Calculated properties

polar orthorhombic (Pca21) HfO2 with Ti on 6.25% of the cation sites, stress-free, one quasi-random Hf30Ti2O64 cell, uniform polarization reversal through the tetragonal structure; DFT (PBEsol) (remark: the same calculation in r2SCAN+rVV10 missed its lab check; real films switch at far lower fields); forward intrinsic coercive field (maximum-slope estimate from the switching path): 14.9 MV/cm; backward-switching intrinsic Ec, from the steepest gradient of the energy–polarization path: 19.3 MV/cm
polar orthorhombic HfO2 with Ce substituting for 6.25% of the cations, (001)-oriented film at -1% epitaxial strain, biaxial, one Hf30Ce2O64 special quasirandom structure, uniform switching through the t-phase; DFT-LDA (remark: the same calculation in r2SCAN+rVV10 missed its lab check; real films switch at far lower fields); forward intrinsic coercive field (maximum-slope estimate from the switching path): 16.5 MV/cm; backward-switching intrinsic Ec, from the steepest gradient of the energy–polarization path: 15.8 MV/cm
La-doped polar orthorhombic HfO2 (Pca2₁) with La on 6.25% of cation sites and charge-compensating vacancies on 1.56% of O sites, cell relaxed to zero stress, single Hf30La2O63 SQS, all units switched together via the tetragonal structure; DFT (PBEsol) (remark: the same calculation in r2SCAN+rVV10 missed its lab check; the tetragonal structure is distorted; real films switch at far lower fields); forward intrinsic coercive field (maximum-slope estimate from the switching path): 18.8 MV/cm; backward-switching intrinsic Ec, from the steepest gradient of the energy–polarization path: 11.4 MV/cm
Y-doped polar orthorhombic Hf0.5Zr0.5O2 (Pca2₁) with Y on 6.25% of cation sites and charge-compensating vacancies on 1.56% of O sites, (111) layer under equibiaxial strain of -1%, one Hf15Zr15Y2O63 special quasi-random cell, domain-wall-free switching through Pbcm with oxygen displaced across the cation layers; DFT (PBEsol) (remark: the same calculation in r2SCAN+rVV10 missed its lab check; real films switch at far lower fields); forward intrinsic coercive field (maximum-slope estimate from the switching path): 17.0 MV/cm; backward-switching intrinsic Ec, from the steepest gradient of the energy–polarization path: 16.1 MV/cm
polar orthorhombic ZrO2 containing Sn on 3.12% of cation sites and uncompensated V_O on 3.12% of O sites, unstressed, a single quasi-random Zr31SnO62 supercell, uniform P reversal in which polar and spacer layers trade places; DFT-LDA (remark: the same calculation in r2SCAN+rVV10 missed its lab check; real films switch at far lower fields); forward intrinsic coercive field (maximum-slope estimate from the switching path): 8.0 MV/cm; backward-switching intrinsic Ec, from the steepest gradient of the energy–polarization path: 8.1 MV/cm
Al0.83Sc0.17N (wurtzite), Ga content 16.7% of cation sites, stress-free, single Al32Sc8Ga8N48 special quasirandom structure, collective polarization reversal through the hexagonal-BN-like intermediate; r²SCAN+rVV10 (remark: this method missed its lab check; real films switch at far lower fields); forward intrinsic coercive field (maximum-slope estimate from the switching path): 25.4 MV/cm; backward-switching intrinsic Ec, from the steepest gradient of the energy–polarization path: 25.2 MV/cm
GaN (wurtzite), Y content 16.7% of cation sites, (0001) layer under equibiaxial strain of 0%, one Ga40Y8N48 special quasi-random cell, domain-wall-free polarity inversion through the h-BN-like layered structure; r²SCAN+rVV10 (remark: this method missed its lab check; real films switch at far lower fields); forward intrinsic coercive field (maximum-slope estimate from the switching path): 36.9 MV/cm; backward-switching intrinsic Ec, from the steepest gradient of the energy–polarization path: 37.0 MV/cm
polar orthorhombic Hf0.5Zr0.5O2 with Ce substituting for 6.25% of the cations, (111)-oriented film at +1% epitaxial strain, biaxial, one Hf15Zr15Ce2O64 special quasirandom structure, uniform switching through the t-phase; DFT-LDA (remark: the same calculation in r2SCAN+rVV10 missed its lab check; real films switch at far lower fields); forward intrinsic coercive field (maximum-slope estimate from the switching path): 11.0 MV/cm; backward-switching intrinsic Ec, from the steepest gradient of the energy–polarization path: 10.6 MV/cm